polar o-HfO2 (010) (bulk Pmn2_1, free-standing slab, 4 cation layers), indices based on a 3.4 × 5.1 × 3.8 Å unit cell, bare surfaces | r2SCAN+rVV10 (remark: not checked against measurements) | mean cation Bader charge in cation layer 1 (counted from the surface, mean of both faces): 2.60 e | mean cation Bader charge in cation layer 2 (counted from the surface, mean of both faces): 2.65 e
slab model of the monoclinic Hf0.5Zr0.5O2 (-101) surface (P21/c, free-standing, 8 cation layers), Hf planes alternating with Zr planes, each surface with 3 excess O bound as peroxo species per 35 Å² cell | r2SCAN+rVV10 (remark: not checked against measurements) | mean cation Bader charge in cation layer 1 (counted from the surface, mean of both faces): 2.62 e | mean cation Bader charge in cation layer 2 (counted from the surface, mean of both faces): 2.66 e | mean cation Bader charge in cation layer 3 (counted from the surface, mean of both faces): 2.66 e | mean cation Bader charge in cation layer 4 (counted from the surface, mean of both faces): 2.66 e
7-cation-layer free-standing (001) slab of α-PbO2-structured SnO2 (Pbcn), indices based on a 4.7 × 5.7 × 5.2 Å unit cell, bare surfaces | r2SCAN+rVV10 (remark: not checked against measurements) | mean cation Bader charge in cation layer 1 (counted from the surface, mean of both faces): 2.47 e | mean cation Bader charge in cation layer 2 (counted from the surface, mean of both faces): 2.59 e | mean cation Bader charge in cation layer 3 (counted from the surface, mean of both faces): 2.59 e | mean cation Bader charge in cation layer 4 (counted from the surface, mean of both faces): 2.60 e
freestanding Ga2O3 membrane with (010) faces and 10 cation layers, taken from the β polymorph (C2/m), indices w.r.t. 12.2×3.0×5.8 Å cell, O swapped for 2 F on both sides, 3× per side per 69 Å² | r2SCAN+rVV10 (remark: not checked against measurements) | mean cation Bader charge in cation layer 1 (counted from the surface, mean of both faces): 2.02 e | mean cation Bader charge in cation layer 2 (counted from the surface, mean of both faces): 1.97 e | mean cation Bader charge in cation layer 3 (counted from the surface, mean of both faces): 1.96 e | mean cation Bader charge in cation layer 4 (counted from the surface, mean of both faces): 1.96 e | mean cation Bader charge in cation layer 5 (counted from the surface, mean of both faces): 1.96 e
a free-standing (111) film of 5 cation layers cut from polar orthorhombic (Pca21) ZrO2, polar axis c, with 4 H2O taken up on each face and 1 × (H⁺ taken off on the positive face and H⁺ added on the negative face) per 46 Å² cell | r2SCAN+rVV10 (remark: not checked against measurements) | mean cation Bader charge in cation layer 1 (counted from the polarization's positive face): 2.68 e | mean cation Bader charge in cation layer 2 (counted from the polarization's positive face): 2.68 e | mean cation Bader charge in cation layer 3 (counted from the polarization's positive face): 2.68 e | mean cation Bader charge in cation layer 4 (counted from the polarization's positive face): 2.68 e | mean cation Bader charge in cation layer 5 (counted from the polarization's positive face): 2.68 e
free-standing rutile (P42/mnm) TiO2(110) slab with 4 cation layers, 2×1 in-plane cell, uptake of 4 HF per face per 38 Å² | r2SCAN+rVV10 (remark: not checked against measurements) | mean cation Bader charge in cation layer 1 (counted from the surface, mean of both faces): 2.39 e | mean cation Bader charge in cation layer 2 (counted from the surface, mean of both faces): 2.36 e
substrate-free film with 6 layers of cations cut parallel to (100) from a theta-phase Al2O3 crystal (C2/m), planes indexed in a 11.8 × 2.9 × 5.6 Å lattice, strained by -2% along both in-plane axes, bare surfaces | r2SCAN+rVV10 (remark: not checked against measurements) | mean cation Bader charge in cation layer 1 (counted from the surface, mean of both faces): 2.49 e | mean cation Bader charge in cation layer 2 (counted from the surface, mean of both faces): 2.50 e | mean cation Bader charge in cation layer 3 (counted from the surface, mean of both faces): 2.50 e
free-standing wurtzite (P6_3mc) ZnO(11-20) slab with 10 cation layers, adsorbate density 1 HCl/29 Å² on each face | r2SCAN+rVV10 (remark: not checked against measurements) | mean cation Bader charge in cation layer 1 (counted from the surface, mean of both faces): 1.25 e | mean cation Bader charge in cation layer 2 (counted from the surface, mean of both faces): 1.27 e | mean cation Bader charge in cation layer 3 (counted from the surface, mean of both faces): 1.27 e | mean cation Bader charge in cation layer 4 (counted from the surface, mean of both faces): 1.27 e | mean cation Bader charge in cation layer 5 (counted from the surface, mean of both faces): 1.27 e
free-standing rutile (P42/mnm) GeO2(101) slab with 6 cation layers, 2×1 in-plane cell, uptake of 2 H2O per face per 46 Å² | r2SCAN+rVV10 (remark: not checked against measurements) | mean cation Bader charge in cation layer 1 (counted from the surface, mean of both faces): 2.53 e | mean cation Bader charge in cation layer 2 (counted from the surface, mean of both faces): 2.59 e | mean cation Bader charge in cation layer 3 (counted from the surface, mean of both faces): 2.59 e